DFT results

When the reaction [C2H3O2]* + Hf(NMe2)4 → NMe2* + [C2H3O2]Hf(NMe2)3 (Hf(NMe2)4 = tetrakis(dimethylamido)hafnium) at a full inhibitor layer of acetic acid (bound by AcOH + OH* → C2H3O2* + H2O; 3.4 per nm²) on amorphous SiO2 surface bearing 4.1 OH groups per nm² (cell footprint 1.45 nm²) is calculated with optB88-vdW//r2SCAN+rVV10 (remark: not checked against measurements; from a constrained structure, not a true saddle; one patch of a glass that a learned potential made; the slab has a lower form), the apparent activation energy relative to the separated reactants is -1.11 eV and the E_TS − E_IS, with the adsorbed state as initial state (IS) is 0.16 eV.

We ran optB88-vdW//r2SCAN+rVV10 on the reaction HfI4 → HfI4* (between the inhibitors) at a full inhibitor layer of 3-hexyne (bound by hexyne → C6H9* + ½ H2; 3.2 per nm²), less one molecule per cell, on bare Ru(0001) (1.57 nm² cell) (remark: not checked against measurements; the inhibitors move aside, over an unknown barrier; the top may be a constrained point on the way into the layer) and found that its apparent activation energy relative to the separated reactants is -0.20 eV and its E_TS − E_IS, with the adsorbed state as initial state (IS) is 0.47 eV.

We ran optB88-vdW//r2SCAN+rVV10 on the reaction ZrCp(NMe2)3 → C11H22N3Zr* + H* (by C-H scission; ZrCp(NMe2)3 = (cyclopentadienyl)tris(dimethylamido)zirconium) at a full inhibitor layer of aniline (bound by aniline → C6H6N* + ½ H2; 2.0 per nm²) on clean W(110) (cell footprint 1.48 nm²) (remark: not checked against measurements) and found that its apparent activation energy relative to the separated reactants is -0.48 eV, its transition-state energy difference between the inhibited and uninhibited surfaces (inhibited − uninhibited, each at its best site) is 2.34 eV and its reaction energy before product desorption, relative to the separated reactants is -1.17 eV.

When the reaction N-H* + Hf(OtBu)4 → N-Hf(OtBu)3* + tBuOH (Hf(OtBu)4 = tetrakis(tert-butoxo)hafnium) at a full inhibitor layer of butanal (bound by butanal → C4H8O*; 0.9 per nm²) on NH2/NH-terminated amorphous Si3N4 (4.3 NH2/nm², 4.3 NH/nm²) (cell footprint 1.16 nm²) is calculated with HSE06-D3(BJ)//r2SCAN+rVV10 (remark: not checked against measurements; an unconfirmed saddle; its edge-sharing tetrahedra may be unusually reactive; one patch of a glass that a learned potential made; the slab has a lower form), the apparent activation energy relative to the separated reactants is -0.81 eV and the transition-state energy difference between the inhibited and uninhibited surfaces (inhibited − uninhibited, each at its best site) is 0.20 eV.

When the reaction O-H* + MoCl5 → O-MoCl4* + HCl at a full inhibitor layer of methanethiol (bound by MeSH + OH* → CH3S* + H2O; 4.5 per nm²) on amorphous Al2O3 surface bearing 7.2 OH groups per nm² (cell footprint 1.11 nm²) is calculated with r2SCAN+rVV10 (remark: not checked against measurements; one patch of a glass that a learned potential made; the slab has a lower form), the apparent activation energy relative to the separated reactants is 0.61 eV, the E_TS − E_IS, with the adsorbed state as initial state (IS) is 2.14 eV, the transition-state energy difference between the inhibited and uninhibited surfaces (inhibited − uninhibited, each at its best site) is 1.92 eV, the reaction energy before product desorption, relative to the separated reactants is -0.78 eV and the reaction energy including product desorption, relative to the separated reactants is -0.42 eV.

We ran optB88-vdW//r2SCAN+rVV10 on the reaction [C6H6N]* + HfI4 → I* + [C6H6N]HfI3 at a full inhibitor layer of aniline (bound by aniline + OH* → C6H6N* + H2O; 4.2 per nm²), less one molecule per cell, on amorphous HfO2 surface bearing 6.7 OH groups per nm² (cell footprint 1.19 nm²) (remark: not checked against measurements; from a constrained structure, not a true saddle; one patch of a glass that a learned potential made; the constraint may raise the top) and found that its apparent activation energy relative to the separated reactants is 0.05 eV and its E_TS − E_IS, with the adsorbed state as initial state (IS) is 0.93 eV.

We ran rev-vdW-DF2//r2SCAN+rVV10 on the reaction [C5H7O2]* + HfCl4 → Cl* + [C5H7O2]HfCl3* at a full inhibitor layer of acetylacetone (enol) (bound by Hacac → C5H7O2* + ½ H2; 3.4 per nm²) on pristine (100) surface of TiN (cell footprint 1.78 nm²) (remark: not checked against measurements; an unconfirmed saddle) and found that its apparent activation energy relative to the separated reactants is 0.87 eV and its E_TS − E_IS, with the adsorbed state as initial state (IS) is 1.20 eV.